First-principles data

HSE06 ΔSCF on r2SCAN geometries run on amorphous InGaZnO4 (cooled at 270 K/ps), Ga atom (neighbours O at 1.81, 1.84 and 1.94 Å; H at 1.54 Å; nearest metal In at 2.94 Å; 1.54 Å from the defect) at an O vacancy holding one H (charge -1; as H on metal; the missing O was bonded to 2 In and 1 Ga; nearest metals In at 1.8 Å, Ga at 2.1 Å, In at 2.4 Å, In at 3.5 Å and Ga at 3.5 Å) (remark: not checked against measurements; a learned potential made the glass; it may ionize in a larger cell; metals trap two of the electrons, and in HSE06 such forms are almost never as stable as charge +1; without the cell's charged background, about 0.2 eV higher per unit of positive charge) finished: Ga 2p core-level shift (CLS) from the mean Ga binding energy in the pristine film = -0.42 eV
HSE06 ΔSCF on r2SCAN geometries run on non-crystalline Ga2O3, metal with a share of the trapped electrons at an O vacancy (charge 0) (remark: not checked against measurements; a learned potential made the glass; some sites include a lasting rearrangement of the glass) finished: average Ga 2p chemical shift at 33 gallium sites from the mean gallium binding energy in the defect-free film = -0.32 eV, minimum Ga 2p core-level binding-energy shift over 33 Ga sites (relative to the Ga mean in the defect-free film) = -1.01 eV, Ga 2p core-level binding energy shift relative to the Ga average in the defect-free film (maximum over 33 sites where the atom is Ga) = 0.23 eV, intersite spread in the chemical shift of the Ga 2p photoelectron binding energy (1σ, restricted to the 33 sites where that atom is Ga) = 0.33 eV, average Ga 2p binding energy shift of the 22 Ga atoms coordinated by 3 O, with respect to the Ga average in the defect-free film = -0.26 eV, average Ga 2p binding energy shift of the 10 Ga atoms coordinated by 4 O, with respect to the Ga average in the defect-free film = -0.42 eV